An O atom (bonded to 1 In, 1 Ga and 1 Zn; to 1 In, 1 Ga and 2 Zn without the defect; 1.81 Å from the defect) at interstitial H (charge -1; as a hydroxyl; nearest metals Zn at 2.3 Å, In at 2.6 Å, Zn at 2.9 Å, In at 2.9 Å and Ga at 2.9 Å) in amorphous InGaZnO4 of low density (5.53 g/cm³) was studied in LAK on r2SCAN geometries (remark: such values missed their lab check; a learned potential made the glass; metals trap two of the electrons, and in HSE06 such forms are almost never as stable as charge +1), where its ¹⁷O quadrupole coupling C_Q (eQV_zz/h) equals -3.77 MHz.